DFT results

TiPtAl2 (P4/mmm) | HSEsol | electronic density of states near the Fermi level (within about 0.2 eV): 0.283 states/eV per atom | Fermi-surface average of vF: 4.971 10⁵ m/s
RuNi2Al3 (P-3m1) | LDA | electronic density of states near the Fermi level (within about 0.2 eV): 0.500 states/eV per atom